At the PBEsol level, a neutral tin antisite on the tellurium site in ordered SnSSe₀.₂₅Te₀.₇₅ [R3m] (supercell of 24 atoms) shows a N(E) within ~0.4 eV of EF of 0.360 states/eV per atom.
At the LDA level, the Ni₂GaAs(010) surface [Pmn2₁] (10.9 Å thick) (remark: doubtful) shows a D(EF) of 0.420 states/eV per atom.
At the r2SCAN level, Pt substituting for Au in η-AuSn4 [Ccce] (25% Pt) shows a N(E) within ~0.4 eV of EF of 0.374 states/eV per atom.
According to PBEsol, a neutral carbon monovacancy (next to 1 B) in Nb₆BC₃ [C2] (vs. pure elements, 30 atoms/cell) has a formation enthalpy of 1.21 eV.
According to r2SCAN, a (11-20)-oriented surface of breithauptite (NiSb) (7.8 Å thick) has a γ_surf of 1.03 J/m2.
At the PW91 level, In2Al2P3As [Cm] shows a V/N of 24.6 Å³/atom.
At the PBE level, the CaTa₂O₆(100) surface [P4₂/mnm] (9.8 Å thick) shows a γ_surf of 0.72 J/m2.
At the PBEsol level, a (100)-oriented slab of ordered Hf₀.₅Ti₀.₅O₂ (≈8-Å-thick layer) shows a unit cell dimension a of 3.885 Å, a b of 10.04 Å, an average nearest-neighbor distance ⟨dNN⟩ of 1.895 Å and a distance between the outermost atomic planes of 6.509 Å.
According to PBEsol, the ordered Si₁.₅Ge₀.₅C(100) surface [C2] (14.9 Å thick) has an average nearest-neighbor distance ⟨dNN⟩ of 1.966 Å, a height difference between the highest and lowest nuclei in the film of 14.66 Å and a shortest interatomic contact of 1.792 Å.
At the PBEsol level, the (110) surface of Hf5C2N3 [I4/mmm] (6.8 Å film) shows a theoretical band gap Eg of 0.00 eV.
At the r²SCAN+D3(BJ)-ATM level, the MgZn₂O₃(11-20) surface [P3m1] (9.8 Å thick) shows an ionization potential (IP) of 5.77 eV.
At the PET-OMat-S (machine-learned potential) level, the SnCd₂Te₃(100) surface [I4/mmm] (4.4 Å thick) shows a γ_surf of 0.11 J/m2.
At the WC level, InAlZnO₄ [Cm] shows a CBM effective mass of 0.25 m_e.
At the PBE level, a (001)-oriented slab of PtCu₂Al₂ (thickness ≈ 13 Å, indexed as {110} in the underlying tetragonal cell, Ni substituted for the outermost Cu) shows a N(E) within ~0.2 eV of EF of 0.316 states/eV per atom.
According to r²SCAN+D4, LaZn₃Si₂ [P6/mmm] has a N(E) within ~0.4 eV of EF of 0.412 states/eV per atom.
According to PBE, a freestanding sheet of ordered NiCl₁.₅Br₀.₅ [C2/m] (2 monolayers) has a maximum spin magnetic moment on a single atom of 1.474 μB.
According to LDA (VWN), tantalum at the scandium position in B2 ScAl (sublattice concentration 1/16) has a N(E) within ~0.4 eV of EF of 0.574 states/eV per atom.
At the PBE0@PBE level, the NaYF₄(11-20) surface [R-3m] (3.9 Å thick) shows an ionization potential (IP) of 10.51 eV.
According to PW91, Li substituting for Zn (site 1 of 2) in Cd2Zn2S3Se [P3m1] (1 in 8) has a theoretical largest Eg near the Fermi energy of 1.271 eV and a theoretical energy separation between the highest filled and lowest empty states of 0.000 eV.
According to PBE, the MgSiAs₂(010) surface [Pna2₁] (8.4 Å thick) has an ionization potential (IP) of 5.33 eV.
At the PBE level, the InSb(010) surface [Pmmn] (9.1 Å thick) shows an average nearest-neighbor distance ⟨dNN⟩ of 3.045 Å, a height difference between the highest and lowest nuclei in the film of 6.121 Å and a shortest interatomic contact of 3.029 Å.
According to PBEsol, the PdNiSi₂(100) surface [Pmn2₁] (6.8 Å thick) has a vacuum work function of 4.69 eV.
According to PBE, the SnGeSi(11-20) surface [P3m1] (d_slab = 8.3 Å, hydrogen termination) has an ionization potential (IP) of 4.51 eV.
At the PBE+D3(BJ) level, a freestanding sheet of ordered BiSbSe₀.₅Te₂.₅ [C2/m] (2 monolayers) shows an electron affinity χ of 4.45 eV.
At the WC level, LaAlFe₂O₆ [R32] (remark: doubtful: it includes the strain energy of another functional's geometry) shows an enthalpy of formation of -2.08 eV per atom.
At the HSE06@PBE level, the (11-20) surface of CuPt-ordered In2PAs [R3m] (8.5 Å film) shows an electron affinity χ of 3.73 eV.
At the r²SCAN+rVV10 level, a neutral selenium monovacancy in ordered SnS₀.₅Se₀.₅ [Pmn2₁] (vs. pure elements, 32 atoms/cell) shows a formation enthalpy of 2.40 eV.
At the PW91 level, MgCd [P3m1] shows a N(E) within ~0.4 eV of EF of 0.376 states/eV per atom.
According to r2SCAN, the neutral hydrogen interstitial in ordered MoS₀.₂₅Se₁.₇₅ [P3m1] (vs. pure elements, 36 atoms/cell) (remark: doubtful: it includes the strain energy of another functional's geometry) has a formation enthalpy of 1.30 eV.
According to PBE+D3, a sheet of GaAlTe2 [P3m1] (1 layer) (remark: doubtful: it includes the strain energy of another functional's geometry) has an enthalpy of formation of -0.31 eV per atom.
At the PBE level, TiMoN₂ [P6₃/mmc] shows a N(E) within ~0.2 eV of EF of 0.608 states/eV per atom.
According to PBE, the (010) surface of FeTeS [Pmn21] (9.7 Å film) (remark: doubtful) has a vacuum work function of 4.99 eV.